At the r2SCAN level, an O atom (bonded to 3 In; 3.73 Å from the defect) at interstitial H (charge -1; as H on metal; nearest metals In at 1.8 Å, Zn at 1.9 Å, Zn at 2.1 Å, Zn at 2.3 Å and In at 3.2 Å) in amorphous InGaZnO4 cooled from the melt at 3 K/ps (remark: such values missed their lab check; a learned potential made the glass; usually not the lowest form at this charge; includes a lasting rearrangement of the glass; the sign means little, as η is near 1) shows a ¹⁷O quadrupole coupling C_Q (eQV_zz/h) of 1.70 MHz and an electric-field-gradient (EFG) asymmetry η of 0.99.
At the LAK on r2SCAN geometries level, an O atom (bonded to 1 In and 2 Ga; 3.47 Å from the defect) at an O vacancy (charge +2; the missing O was bonded to 2 In and 1 Zn; nearest metals Zn at 2.0 Å, In at 2.3 Å, In at 2.6 Å, Ga at 3.2 Å and Zn at 3.3 Å) in a-InGaZnO (In:Ga:Zn = 3:1:2) (remark: such values missed their lab check; a learned potential made the glass) shows a ¹⁷O quadrupole coupling C_Q (eQV_zz/h) of 5.79 MHz.
At the HSE06 on r2SCAN geometries level, an O atom (bonded to 2 Ga and 1 Zn; 3.01 Å from the defect) at an O vacancy (charge 0; the missing O was bonded to 2 Ga and 1 Zn; nearest metals Ga at 1.5 Å, Ga at 1.8 Å, Ga at 3.2 Å, Zn at 3.3 Å and Zn at 3.4 Å) in a-InGaZnO (In:Ga:Zn = 1:1:2) (remark: such values missed their lab check; a learned potential made the glass; includes a lasting rearrangement of the glass) shows a ¹⁷O quadrupole coupling C_Q (eQV_zz/h) of -4.32 MHz.
At the r2SCAN level, an O atom (bonded to 2 In and 2 Zn; 3.01 Å from the defect) at an O vacancy (charge 0; the missing O was bonded to 2 In and 2 Zn; nearest metals In at 1.4 Å, Zn at 2.1 Å, In at 2.7 Å, Zn at 3.2 Å and Zn at 3.3 Å) in a-InZnO (In:Zn = 1:3) (remark: such values missed their lab check; a learned potential made the glass; includes a lasting rearrangement of the glass) shows a ¹⁷O quadrupole coupling C_Q (eQV_zz/h) of 3.69 MHz and an electric-field-gradient (EFG) asymmetry η of 0.75.
According to LAK on r2SCAN geometries, an O atom (bonded to 1 In, 1 Ga and 1 Zn; 3.79 Å from the defect) at an O vacancy holding one H (charge +1; as H on metal; the missing O was bonded to 4 In; nearest metals In at 2.0 Å, In at 2.1 Å, In at 2.2 Å, In at 2.8 Å and In at 3.7 Å) in amorphous In-Ga-Zn oxide (In:Ga:Zn = 4:1:1) (remark: such values missed their lab check; a learned potential made the glass) has a ¹⁷O quadrupole coupling C_Q (eQV_zz/h) of 4.14 MHz.
According to LAK on r2SCAN geometries, an O atom (bonded to 1 In, 1 Ga and 1 Zn at 1.80 to 2.17 Å) in a-InGaZnO (In:Ga:Zn = 3:1:1) (defect-free, quenched sample 4) (remark: such values missed their lab check; a learned potential made the glass) has a ¹⁷O quadrupole coupling C_Q (eQV_zz/h) of 4.50 MHz.
At the r2SCAN level, an O atom (bonded to 1 In and 3 Zn; 3.19 Å from the defect) at an O vacancy (charge +2; the missing O was bonded to 1 In, 1 Ga and 2 Zn; nearest metals Zn at 1.9 Å, Ga at 2.0 Å, In at 2.0 Å, Zn at 2.7 Å and Zn at 3.7 Å) in a-InGaZnO (In:Ga:Zn = 2:1:1) (remark: such values missed their lab check; a learned potential made the glass; includes a lasting rearrangement of the glass) shows a ¹⁷O quadrupole coupling C_Q (eQV_zz/h) of 1.37 MHz and an electric-field-gradient (EFG) asymmetry η of 0.84.
According to HSE06 on r2SCAN geometries, an O atom (bonded to 2 Ga and 1 Zn at 1.84 to 2.00 Å) in a-InGaZnO (In:Ga:Zn = 2:2:1) (defect-free, quenched sample 3) (remark: such values missed their lab check; a learned potential made the glass) has a ¹⁷O quadrupole coupling C_Q (eQV_zz/h) of 4.30 MHz.
At the r2SCAN level, an O atom (bonded to 2 Ga at 1.79 to 1.81 Å) in a-InGaO (In:Ga = 1:5) (defect-free, quenched sample 1) (remark: such values missed their lab check; a learned potential made the glass) shows a ¹⁷O quadrupole coupling C_Q (eQV_zz/h) of 5.25 MHz and an electric-field-gradient (EFG) asymmetry η of 0.89.
According to r2SCAN, an O atom (bonded to 1 In and 2 Zn; to 1 In and 3 Zn without the defect; 2.29 Å from the defect) at interstitial H (charge -1; as a hydroxyl; nearest metals Zn at 2.4 Å, Zn at 2.5 Å, In at 2.5 Å, Zn at 2.5 Å and In at 2.9 Å) in a-InGaZnO (In:Ga:Zn = 5:1:6) (remark: such values missed their lab check; a learned potential made the glass; metals trap two of the electrons, and in HSE06 such forms are almost never as stable as charge +1; includes a lasting rearrangement of the glass) has a ¹⁷O quadrupole coupling C_Q (eQV_zz/h) of 3.48 MHz and an electric-field-gradient (EFG) asymmetry η of 0.61.
According to LAK on r2SCAN geometries, an O atom (bonded to 1 Ga and 2 Zn at 1.78 to 1.91 Å) in a-GaZnO (Ga:Zn = 1:1) (defect-free, quenched sample 1) (remark: such values missed their lab check; a learned potential made the glass; the sign means little, as η is near 1) has a ¹⁷O quadrupole coupling C_Q (eQV_zz/h) of -4.59 MHz.
At the LAK on r2SCAN geometries level, an O atom (bonded to 1 In, 1 Ga and 1 Zn; to 1 In and 2 Ga without the defect; 3.03 Å from the defect) at interstitial H (charge -1; as H on metal; nearest metals Zn at 1.5 Å, Ga at 2.1 Å, In at 3.3 Å, Zn at 3.4 Å and Ga at 3.5 Å) in amorphous In-Ga-Zn oxide (In:Ga:Zn = 1:2:1) (remark: such values missed their lab check; a learned potential made the glass; usually not the lowest form at this charge; includes a lasting rearrangement of the glass) shows a ¹⁷O quadrupole coupling C_Q (eQV_zz/h) of -3.69 MHz.